Computed values

DD-PBE0 on HSE06 geometries run on 4H-carborundum, vacancy on the C sublattice complexed with Si-site vanadium, 4H polytype, charge +2, spin 1/2, on the hexagonal site of C and the quasi-cubic site of Si, about Cs symmetry, nucleus: V with 3 C at 1.93 to 2.06 Å, part of the defect and with the most spin (remark: transition-metal guests' couplings missed their lab check; the orbital term is left out, and may be large) finished: Fermi contact contribution to the ⁵¹V hyperfine coupling = -56.3 MHz, b(⁵¹V) (A∥ = a + 2b) = -77.2 MHz
DD-PBE0 on HSE06 geometries run on bixbyite indium sesquioxide (#206), In-site vanadium, charge +1, spin 1/2, on the In site with 6 O at a mean 2.19 Å, about C2 symmetry, nucleus: V with 6 O at 1.88 to 2.19 Å, part of the defect and with the most spin (remark: transition-metal guests' couplings missed their lab check; the orbital term is left out, and may be large) finished: Fermi contact contribution to the ⁵¹V hyperfine coupling = -127 MHz, b(⁵¹V) (A∥ = a + 2b) = -108 MHz